First-principles data

monoclinic Sc2GeSiO7 in Cm, no. 8
functional: HSE06
calculated band gap: 6.40 eV

orthorhombic Nb4CN3 in Cmmm, no. 65, +4.5% shear deformation between [001] and [100]
functional: vdW-DF
calculated band gap: 0.00 eV

beta-CsCl, P = 2 GPa
functional: HSE06@PBE
calculated band gap: 6.38 eV
measured: CsCl (Pm-3m) at ambient pressure: band gap = 8.3 eV

tetragonal Pb2ZrSnO6 in P4mm, no. 99, (100) biaxial strain, ε = -2.25%
functional: PBEsol
calculated band gap: 2.28 eV

beta-Cu2P2O7 in C2/m
functional: vdW-DF
calculated band gap: 0.34 eV

monoclinic ordered W0.5Mo0.5O3 in P21, no. 4, (001) biaxial strain, ε = -1%
functional: PBE
calculated band gap: 1.39 eV

half-Heusler TiCoSb in F-43m, -2.4% uniaxial strain along [110]
functional: r²SCAN
calculated band gap: 1.08 eV

orthorhombic Pb3SSe2 in Immm, no. 71
functional: rev-vdW-DF2
calculated band gap: 0.39 eV